MgRh2PdB (P2/m), Li substituting for Pd, 1 in 6 | r²SCAN | length of lattice vector a: 4.077 angstrom | lattice parameter b: 4.077 angstrom | unit cell dimension c: 4.116 angstrom | average bond length at the dopant site (2 nearest neighbors): 2.009 angstrom | ΔV/V (per-atom volumes): -0.497 %
RbKS (Pnma, no. 62), selenium-on-sulfur substitution (Se$_{S}$), substitution level 1/8 | HSE06 | length of lattice vector a: 8.338 angstrom | lattice parameter b: 5.023 angstrom | unit cell dimension c: 9.550 angstrom | average bond length at the dopant site (9 nearest neighbors): 3.439 angstrom | ΔV/V (per-atom volumes): 1.418 %
Au$_2$PdSn (I$\bar{4}$m2, no. 119), cadmium-on-palladium substitution (Cd$_{Pd}$), substitution level 1/8 | r²SCAN | length of lattice vector a: 4.119 angstrom | unit cell dimension c: 8.540 angstrom | average bond length at the dopant site (12 nearest neighbors): 2.995 angstrom | ΔV/V (per-atom volumes): 1.435 %
ZrTiGeSi3 (C2) | r²SCAN | length of lattice vector a: 5.004 angstrom | lattice parameter b: 8.582 angstrom | unit cell dimension c: 5.063 angstrom | volumetric mass density: 5.191 g/cc | ⟨d$_{NN}$⟩: 2.616 angstrom | conventional unit-cell parameter β: 119.4 deg
CaZn$_2$Ga$_3$ (P6/mmm, no. 191), indium-on-zinc substitution (In$_{Zn}$), substitution level 1/12 | r²SCAN | length of lattice vector a: 5.626 angstrom | unit cell dimension c: 4.166 angstrom | average bond length at the dopant site (6 nearest neighbors): 2.770 angstrom | ΔV/V (per-atom volumes): 2.368 %
In$_2$Al$_4$P$_3$Sb$_3$ (P3m1, no. 156) | r²SCAN | length of lattice vector a: 4.210 angstrom | unit cell dimension c: 20.73 angstrom
zinc metagermanate (Pnma, no. 62), magnesium-on-zinc substitution (Mg$_{Zn}$), substitution level 1/8 | HSE06 | length of lattice vector a: 5.076 angstrom | lattice parameter b: 7.295 angstrom | unit cell dimension c: 4.985 angstrom | average bond length at the dopant site (4 nearest neighbors): 2.071 angstrom | ΔV/V (per-atom volumes): -0.149 %
PtPbAsO$_6$ (P312, no. 149) | r²SCAN | length of lattice vector a: 5.095 angstrom | unit cell dimension c: 5.042 angstrom
Zr$_2$Pt$_3$Se$_{10}$ (P$\bar{3}$m1, no. 164), chlorine-on-selenium substitution (Cl$_{Se}$) (site 4 of 5), substitution level 1/30 | r2SCAN+D3(BJ) | length of lattice vector a: 3.728 angstrom | unit cell dimension c: 28.52 angstrom | average bond length at the dopant site (3 nearest neighbors): 2.709 angstrom | ΔV/V (per-atom volumes): 0.113 %
Sc$_2$Rh$_4$Pt$_2$B (I4/mmm, no. 139) | r²SCAN | length of lattice vector a: 5.696 angstrom | unit cell dimension c: 7.957 angstrom
Ba5SbP2 (Fmmm), As substituting for P, 1 in 8 | r²SCAN | length of lattice vector a: 12.60 angstrom | lattice parameter b: 12.61 angstrom | unit cell dimension c: 15.41 angstrom | average bond length at the dopant site (8 nearest neighbors): 3.370 angstrom | ΔV/V (per-atom volumes): 0.530 %
Nb$_{10}$Ga$_6$C (P$\bar{3}$1m, no. 162), titanium-on-niobium substitution (Ti$_{Nb}$) (site 1 of 3), substitution level 1/30 | r²SCAN | length of lattice vector a: 7.741 angstrom | unit cell dimension c: 5.256 angstrom | average bond length at the dopant site (8 nearest neighbors): 2.671 angstrom | ΔV/V (per-atom volumes): -0.306 %
TaNb$_3$N$_4$ (Imm2, no. 44), bismuth-on-niobium substitution (Bi$_{Nb}$) (site 1 of 2), with 8.33% bismuth | r²SCAN | length of lattice vector a: 2.968 angstrom | lattice parameter b: 11.65 angstrom | unit cell dimension c: 5.145 angstrom | average bond length at the dopant site (6 nearest neighbors): 2.421 angstrom | ΔV/V (per-atom volumes): 2.441 %
Ba$_2$HgSbBi (Cmc2$_1$, no. 36), germanium-on-antimony substitution (Ge$_{Sb}$), substitution level 1/6 | r²SCAN | length of lattice vector a: 4.956 angstrom | lattice parameter b: 18.76 angstrom | unit cell dimension c: 8.377 angstrom | average bond length at the dopant site (2 nearest neighbors): 2.766 angstrom | ΔV/V (per-atom volumes): -0.601 %
Sr$_2$PdAg (P4/mmm, no. 123) | r²SCAN | length of lattice vector a: 3.792 angstrom | unit cell dimension c: 7.618 angstrom
SrMg$_9$Ag$_2$ (P6/mmm, no. 191), copper-on-silver substitution (Cu$_{Ag}$), substitution level 1/12 | r²SCAN | length of lattice vector a: 9.630 angstrom | unit cell dimension c: 3.525 angstrom | average bond length at the dopant site (9 nearest neighbors): 2.762 angstrom | ΔV/V (per-atom volumes): -0.250 %